| compound | symmetry | system | theory | remark | result |
|---|---|---|---|---|---|
| GeSbSe | C2/m | sheet, 2 layers | HSE06+D3 | - | calculated direct gap E_g,dir 1.349 eV |
| BSSe | P-1 | Sb-for-Se substitution, substitution level 1/12 | rVV10 | doubtful | calculated largest gap near E_F 0.583 eV |
| N5Ti2VZr2 | I4mm | - | DFT-HSE06 | - | calculated band-gap energy 0.00 eV |
| ceria (CeO2) | Fm-3m | C substituting for O, 1 in 32 | DFT-r2SCAN | - | net μ_spin per cell 2 Bohr magnetons; largest local magnetic moment (spin contribution) 1.315 Bohr magnetons |
| Ti5CuAl4 | P4/mmm | (101) surface, 5.5 Å film | DFT (LDA) | - | DOS within ~0.2 eV of E_F 1.397 states/eV per atom |
| HfNb5Ta4 | P4/mmm | (101) face, 12.9 Å thick film | DFT-r2SCAN | - | electron work function 3.71 eV |
| Cl8KRb2Sn2 | P-1 | - | DFT-r2SCAN | - | formation energy per atom -1.57 eV per atom |
| Mg3O4Zn | P4/nmm | (100) face, 6.0 Å thick film | PBEsol+D3(BJ) | doubtful: it includes the strain energy of another functional's geometry | surface energy per unit area 2.80 J m-2 |